formula  symmetry  system  theory  remark  result
TaNbCN  Pm  -  LAK  -  cell volume per atom 11.4 Å^3/atom
MnCoPt₃Ni₃  Pmmm  m/n superlattice, m = 2, n = 2  GGA-PBEsol  -  DOS within ~0.4 eV of EF 1.171 states/eV per atom; spin polarization near the Fermi level -28.39 %; largest atomic spin magnetic moment 3.384 μB
LiAgF  C2/m  m/n superlattice, m = 2, n = 2  GGA-PBEsol  -  formation energy from the elements -1.59 eV per atom
MoTe2  -  sheet, two layers, parallel, Te over Mo  optB86b-vdW  doubtful  VBM depth below vacuum 5.05 eV